KYb(SO4)2 (space group #2) / r²SCAN / S 3p PDOS per atom integrated over occupied states: 1.2 / occupied S 3p band centre relative to the VBM: -6.27 eV / O 2p PDOS per atom integrated over occupied states: 4.9 / occupied O 2p band centre relative to the VBM: -2.90 eV
Tl2Sc2USe6 (space group #12) / r²SCAN+rVV10 / effective density of states in the valence band at 300 K: 7.6e+19 cm⁻³ / splitting between the top valence band and the next same-spin band: 0.06 eV / energy spacing ΔE between the α- and β-spin valence-band tops: 0.35 eV
CaAg6F12 (space group P1) / r²SCAN / avg. Bader charge (Ag): 1.11 e / avg. Bader charge (Ca): 1.68 e / avg. Bader charge (F): -0.70 e
FeCo4 (space group #12) / r²SCAN / average Bader volume of Fe: 10.8 Å³ / average Bader volume of Co: 11.2 Å³
GaSeS (space group #1) / r²SCAN+rVV10 shifted to the HSE06 gap / n∞: 2.61 / optical permittivity ε_opt: 6.80 / n(589 nm): 2.85 / long-wavelength birefringence: 0.538 / Δn at 589 nm: 0.704 / photon energy hν at the 1 per micron onset of direct absorption: 1.95 eV
C16H12Cl2CoN8 (space group #2) / r²SCAN+rVV10 / E_VBM − E_VBM(opposite spin): 0.47 eV / CBM offset between the two spin channels: 0.97 eV
Sr2MgAg4Sn3 (space group #115) / r²SCAN / Ag–Sn nearest-neighbor distance: 2.71 Å / Mg–Ag nearest-neighbor distance: 2.79 Å / Sr–Sn nearest-neighbor distance: 3.51 Å
Nb3Ir2Pt (space group #123) / r²SCAN / average interband ε₂ between 800 and 2500 nm: 25
MgMn2Si4O12 (space group #5) / r²SCAN+U / modulus of rigidity (G): 73.4 GPa / Young's modulus of elasticity: 187 GPa / Poisson's ratio ν: 0.27 / density ρ: 3.52 g/cm3 / modulus of hydrostatic compression: 137 GPa / universal anisotropy index (5G_V/GR + KV/KR − 6): 0.16
MgMn2Ga2 (space group #127) / r²SCAN / plasma frequency: 3.62 eV / root-mean-square Fermi velocity: 6.40 ×10⁵ m/s / λ × ρ0: 26.5 ×10⁻¹⁶ Ω m² / minimum plasma frequency: 3.31 eV / largest principal plasma frequency: 4.18 eV / product of bulk resistivity and mean free path (ρ0λ) along the optimal axis: 18.8 ×10⁻¹⁶ Ω m²
Ba2Pt3Sn5 (space group #72) / r²SCAN / plasma frequency: 3.56 eV / root-mean-square Fermi velocity: 5.76 ×10⁵ m/s / λ × ρ0: 23.6 ×10⁻¹⁶ Ω m² / minimum plasma frequency: 3.10 eV / largest principal plasma frequency: 3.85 eV / product of bulk resistivity and mean free path (ρ0λ) along the optimal axis: 20.8 ×10⁻¹⁶ Ω m²
HfS (space group #109) / r²SCAN / energy spacing of the two uppermost valence bands: 1.86 eV